DFT results

monoclinic Pd3TeS3Se2 in Cm, #8 by r2SCAN+D3(BJ) → mean Pd-site bond distance (CN = 6) 2.496 Å